First-principles data

PBEsol on r²SCAN geometries run on Ta (Im3̄m), gallium diffusion via vacancies, Ta-site substitutional–vacancy pair, vacancy also on the Ta site (remark: the same calculation in r2SCAN missed its lab check on differences between solutes) finished: activation energy for diffusion including vacancy formation, thermal equilibrium vacancies = 3.72 eV, diffusion activation energy at constant vacancy concentration = 0.45 eV
LC-ωPBE-D3(BJ)/SMD//B3LYP-D4 with no outer waters and a literature proton hydration energy run on acid dissociation [TeO(C₂H₄NO₂)(OH)₄]⁻ ⇌ [TeO₂(C₂H₄NO₂)(OH)₃]²⁻ + H⁺ in aqueous solution, ligand, in any protonation state: glycinate (remark: the same calculation in ωB97M-V/SMD missed its lab check; the method's mean absolute error on like measurements is 4.1 log units) finished: −log Ka at 25 °C = 14.4
r²SCAN+rVV10 run on α-quartz SiO₂(0001) slab with geminal silanols at 9.7 per nm², band of the O-H stretch of hydrogen-bonded OH bonded to Si (the higher in wavenumber of 2 such; one mode per cell) at the reacting site after the step O-H* + SiMe3(NMe2) → O-SiMe3* + HNMe2, cell area 1.4 nm² (remark: such values missed their lab check in r2SCAN+rVV10; the product may have lower forms) finished: vibrational frequency in the harmonic approximation = 3511 cm^-1, harmonic frequency with H replaced by D = 2563 cm^-1
PBEsol run on Ru(0001) with 0.25 ML of O in hcp hollows, (2×2), band of the antisymmetric deformation of CH3 bonded to Si (mixed with the antisymmetric deformation of CH3 bonded to N; umbrella of CH3 bonded to N; 7 modes per cell) at the reacting site after the step SiMe3(NMe2) → SiMe3* + NMe2*, cell area 1.0 nm² (remark: such values missed their lab check in r2SCAN+rVV10; the product may have lower forms) finished: intensity-weighted centroid of the harmonic frequencies = 1374 cm^-1
rev-vdW-DF2 run on hydroxylated α-Al₂O₃(0001) (15.3 bridging OH/nm²), band of the torsion of CH3 bonded to Al (one mode per cell) at the reacting site after the step O-SiMe3* + Al2Me6 → O-Al2Me5* + SiMe4 (earlier: SiMe3(NMe2) binds at O-H and loses NMe2 as HNMe2), cell area 1.4 nm² (remark: such values missed their lab check in r2SCAN+rVV10; the product may have lower forms; less sure, as it couples to atoms that were held) finished: vibrational frequency in the harmonic approximation = 298 cm^-1
HSE06 run on w-AlN, pair made of a zirconium dopant on an aluminum site and a zirconium dopant on an aluminum site, ground-state structure at each charge state q (remark: not checked against measurements) finished: ΔEf (q = -1, EF = E_VBM) at a hydrostatic volume change ΔV/V0 = -1.5% = 375 meV, ΔEf (q = -1, EF = E_VBM) at a hydrostatic volume change ΔV/V0 = +1.5% = -367 meV, change in defect formation energy at -2% biaxial strain in the (001) plane for charge state -1, with the Fermi level at the VBM = 1356 meV, change in defect formation energy at +2% biaxial strain in the (001) plane for charge state -1, with the Fermi level at the VBM = -1315 meV, formation energy at -1% strain under [100] uniaxial stress relative to the unstrained crystal, charge state -1, energetically most favourable orientation, Fermi level at the valence band maximum = 222 meV, formation energy at +1% strain under [100] uniaxial stress relative to the unstrained crystal, charge state -1, energetically most favourable orientation, Fermi level at the valence band maximum = -275 meV
LDA on r²SCAN+rVV10 geometries run on a free-standing (111) film of 6 cation layers cut from cubic (fluorite, Fm-3m) CeO2, 1×2 cell, bare (remark: not checked against measurements) finished: γ_surf (mean of both faces) = 1.02 J/m^2, ΔE with bulk fluorite (cubic, Fm-3m) as reference = 270.2 meV per cation, size of the vacuum-level shift from one face to the other = 0.00 eV
rev-vdW-DF2 run on fragmentation Ta(CH₃OH)(CH₃O)₂(NH₂)(a) → Ta(CH₃O)₂(NH₂)(a) + CH₃OH(a) on (101̄1)-oriented ε-TaN with nitrogen termination (remark: this method missed its lab check) finished: activation barrier relative to the adsorbed reactant = 0.36 eV
RPBE//r²SCAN+rVV10 run on (001)-oriented silicon with a chemisorbed hydrogen adlayer (2×1 reconstruction), reaction Ga(CH3)3(g) + H* → Ga(CH3)2* + CH4(g) (exchange with a surface group; the two bonds swap partners) at a surface Ge atom next to Ge, 2.36 nm² supercell (remark: not checked against measurements) finished: reaction barrier with respect to the adsorbed initial state = 0.95 eV, transition-state energy relative to the separated reactants = 1.22 eV, reverse barrier from the adsorbed products = 1.85 eV, overall barrier Eb (biggest climb from any state to a downstream state, up to and including desorption) = 1.22 eV
r2SCAN run on N_O defect near the interface of SiO₂ with the polar faces of GaN, interface 2 between GaN (N face, (0001̄)) and amorphous SiO₂, 1.2 Å into the SiO₂, 2 Si nearest neighbours (remark: one site in one model; a metastable level in HSE06; the same calculation in HSE06 missed its lab check) finished: (0/-1) charge transition level above the VBM of GaN = 1.23 eV
r²SCAN+rVV10 run on hydrogenated a-SiC containing 42 atom % H (Si₄₀C₄₄H₆₀ supercell), reaction Si-Si + HBr → Si-Br + H-Si of one molecule with one Si-Si bond, minimum from a search over such bonds (remark: this method missed its lab check on reaction energies; the glass is a bond-switching model) finished: product-state energy with the free molecule plus empty glass as the zero of energy (negative = more stable) = -0.41 eV
r2SCAN run on SiC (P6₃mc), Be substituting for Si at the C-core basal-plane 30° Shockley partial, 4H polytype, Burgers vector 1/3⟨1-100⟩, line along ⟨11-20⟩, glide plane (0001), core structure: glide set, with its core atoms paired along the line, one defect per 12.3 Å of line (remark: not checked against measurements) finished: core-site defect level (0/-1) above bulk Ev = 0.65 eV, core-site defect level (-1/-2) above bulk Ev = 1.60 eV, 0/-1 charge-state transition energy in the bulk crystal, away from the dislocation, referenced to the bulk valence band edge = 0.14 eV, -1/-2 charge-state transition energy in the bulk crystal, away from the dislocation, referenced to the bulk valence band edge = 0.81 eV
HSE06 on r²SCAN geometries run on a-InZnO (In:Zn = 1:3), O atom (bonded to 3 In; 3.06 Å from the defect) at an O vacancy with one H 2.4 Å away (charge -1; as H on metal; the missing O was bonded to 1 In and 3 Zn; the metals nearest to the vacant site are In at 1.7 Å, Zn at 1.8 Å, Zn at 2.0 Å, Zn at 2.3 Å and In at 3.3 Å) (remark: such values missed their lab check; a learned potential made the glass; it may ionize in a larger cell; metals trap two of the electrons, and in HSE06 such forms are almost never as stable as charge +1) finished: ¹⁷O NMR quadrupolar coupling parameter C_Q = 5.01 MHz
r2SCAN run on diffusion of the pair of substitutional Ru and a vacancy on Al sites along the Σ5 (310)[001] symmetric tilt grain boundary in CsCl-type RhAl (remark: not checked against measurements; a path might leave an antisite behind; not relaxed in its magnetic state) finished: [13̄0] migration barrier = 4.27 eV
rev-vdW-DF2//r²SCAN+rVV10 run on fluorinated anatase TiO2(001), with 4.7 terminal F per nm², etch step *TiF + HF(g) → *TiF-F + H (on 1 O) (HF splitting its H-F bond), 1.28 nm² cell (remark: not checked against measurements) finished: adsorption energy of the unreacted molecule (negative = exothermic) = -0.46 eV, reaction energy ΔEr from the isolated reactants to the product = -0.82 eV
HSE06 on r²SCAN geometries run on amorphous Ga₂O₃ (a-Ga₂O₃), O atom (bonded to 3 Ga; 3.56 Å from the defect) at interstitial H (charge -1; as a hydroxyl; nearest metals Ga at 2.5 Å, Ga at 2.5 Å, Ga at 2.8 Å, Ga at 2.9 Å and Ga at 3.1 Å) (remark: such values missed their lab check; a learned potential made the glass; metals trap two of the electrons) finished: ¹⁷O NMR quadrupolar coupling parameter C_Q = 6.21 MHz
PBEsol ΔSCF on r²SCAN+rVV10 geometries run on clean (111) surface of copper, surface Cu atom (bonded to 9 Cu, and to Si of the adsorbate; level with the adsorbate-free surface's top heavy atom; Cu-Cu 2.49 to 2.54 Å, Cu-adsorbate Si 2.83 Å) beside intact adsorbed SiF2, surface coverage 1.14 nm⁻² (remark: its lab check passed, but had no case like this) finished: EB(Cu 2p3/2) (EF = 0, calibrated to one experimental line) = 932.59 eV, Cu 2p3/2 BE shift from the substrate signal = -0.22 eV
r²SCAN+rVV10 run on zero-bias junction of FE HfO₂(001) (Pca2_1) with Ti-terminated TiC(111) on both sides, film: 8 cation layers, electrodes: rock-salt TiC strained to film, model: abrupt and single-domain, P reference: cubic fluorite, layer numbering: from the interface P points away from (remark: not checked against measurements; the film became distorted at an interface) finished: mean net Bader charge on the cations of cation layer 1 = 2.15 e, mean net Bader charge on the cations of cation layer 2 = 2.65 e, mean net Bader charge on the cations of cation layer 3 = 2.66 e, mean net Bader charge on the cations of cation layer 4 = 2.66 e, mean net Bader charge on the cations of cation layer 5 = 2.65 e, mean net Bader charge on the cations of cation layer 6 = 2.62 e
rev-vdW-DF2 run on β-phase Si₃N₄ (0001) surface with areal densities of 6.0 NH₂/nm² and 6.0 NH/nm², band of the bend of CH bonded to two C and Ru (the 4th highest in wavenumber of 4 such; 5 modes per cell) at the reacting site after the step N-H* + RuCp2 → N-Ru(C5H5)* + CpH, cell area 1.5 nm² (remark: such values missed their lab check in r2SCAN+rVV10; the product may have lower forms) finished: intensity-weighted centroid of the harmonic frequencies = 829 cm^-1
PBEsol on HSE06 geometries run on wurtzite GaN (P6₃mc), pair made of an arsenic dopant on a nitrogen site and a fluorine interstitial, charge 0, spin 1/2, about Cs symmetry, nucleus: Ga with 3 N at 1.93 to 1.95 Å, 1 F at 2.15 Å and 1 As at 2.40 Å, 2.4 Å from the atom with the most spin (remark: this charge is never the stable one; the isotropic part lacks core polarization) finished: Fermi contact term for ⁶⁹Ga = 39.2 MHz, axial hyperfine coupling constant b of ⁶⁹Ga (with A∥ = a + 2b) = 19.2 MHz
HSE06 run on monoclinic HfO₂, pair made of a sulfur dopant on an oxygen site and a strontium dopant on a hafnium site, charge -1, spin 1/2, on the O site with 3 Hf at a mean 2.08 Å, about C1 symmetry, nucleus: Hf with 6 O at 2.02 to 2.21 Å and 1 S at 2.49 Å, 2.49 Å from the atom with the most spin (remark: this charge is never the stable one) finished: Voronoi atomic spin population ρ = 0.001 electrons, atomic d spin population ρd (PAW sphere) = -0.001 electrons
LAK on r²SCAN geometries run on amorphous In-Zn oxide (In:Zn = 2:1), Zn atom (bonded to 4 O; 3.57 Å from the defect) at an O vacancy (charge 0; the missing O was bonded to 3 In; nearest metals In at 1.6 Å, In at 2.0 Å, In at 2.1 Å, Zn at 3.6 Å and Zn at 3.6 Å) (remark: such values missed their lab check; a learned potential made the glass; the sign means little, as η is near 1) finished: C_Q (e²qQ/h) of ⁶⁷Zn = 20.4 MHz
PBEsol on HSE06 geometries run on diamond cubic Si, pair made of substitutional silver and a hydrogen interstitial, charge 0, spin 1, about C3v symmetry, nucleus: Si with 4 Si at 2.35 to 2.36 Å, 5.8 Å from the atom with the most spin, mean of 6 alike (remark: not fully relaxed) finished: Voronoi atomic spin population ρ = 0.016 electrons
HSE06 run on tetragonal SrTiO3 (I4/mcm), Cd on Ti's site, charge -1, spin 1/2, about C1 symmetry, nucleus: O with 1 Ti at 1.79 Å, 1 Cd at 2.15 Å and 4 Sr at 2.62 to 2.99 Å, 4.87 Å from the atom with the most spin (remark: this charge is never the stable one; some of the distortion may be the host's own) finished: PAW-sphere p spin population of the atom = 0.010 electrons